non-crystalline GeO2, one H2O molecule, lowest-energy site in one cell, centered 2.5 Å from the nearest atom of the pristine glass, shortest contact H–O 2.04 Å by PBE0-D3(BJ) on r2SCAN+rVV10 geometries (remark: not checked against measurements; a learned potential made the glass) → E_sol (vs. free gas, < 0 if bound) -1.14 eV
Ru2Al3 (I4/mmm), Na atom occupying an Al lattice site (Na_Al), most stable of the symmetry-inequivalent sites by PBEsol on r2SCAN geometries (remark: not checked against measurements) → solution energy of Na relative to bulk Na and bulk Al 3.64 eV
ScAl (Pm-3m), Ir atom occupying a Sc lattice site (Ir_Sc), element-rich limits at μ_i = μ_i(pure element) or where a vacancy formation energy reaches zero, other compounds neglected by PBEsol on r2SCAN geometries (remark: not checked against measurements; may not be converged with the cell's size) → solution energy of Ir under Sc-rich conditions, relative to bulk Ir -0.04 eV, solution energy of Ir under Al-rich conditions, relative to bulk Ir -0.97 eV
non-crystalline Y2Si2O7, one N2 molecule, lowest-energy site in one cell, centered 2.39 Å from the nearest atom of the pristine glass, shortest contact N–O 2.54 Å by PBE0-D3(BJ) on r2SCAN+rVV10 geometries (remark: not checked against measurements; a learned potential made the glass) → E_sol (vs. free gas, < 0 if bound) 0.64 eV
vanadium aluminium carbide (P63/mmc), Os atom occupying a vanadium lattice site (Os_V) by PBEsol on r2SCAN geometries (remark: not checked against measurements) → solution energy of Os relative to bulk Os and bulk V 1.41 eV
Mo3Al (Pm-3n), Mg atom occupying a Mo lattice site (Mg_Mo), element-rich limits at μ_i = μ_i(pure element) or where a vacancy formation energy reaches zero, other compounds neglected by PBEsol on r2SCAN geometries (remark: not checked against measurements) → solution energy of Mg under Mo-rich conditions, relative to bulk Mg 1.90 eV, solution energy of Mg under Al-rich conditions, relative to bulk Mg 1.58 eV
tungsten monocarbide (P-6m2), Ti atom occupying a W lattice site (Ti_W), element-rich limits at μ_i = μ_i(pure element) or where a vacancy formation energy reaches zero, other compounds neglected by PBEsol on r2SCAN geometries (remark: not checked against measurements; may not be converged with the cell's size) → solution energy of Ti under W-rich conditions, relative to bulk Ti 0.16 eV, solution energy of Ti under C-rich conditions, relative to bulk Ti -0.33 eV
titanium(III) nitride (Fm-3m), Ir atom occupying a N lattice site (Ir_N) by RPBE on r2SCAN geometries (remark: not checked against measurements) → heat of solution of iridium (references: bulk Ir, N2) 6.83 eV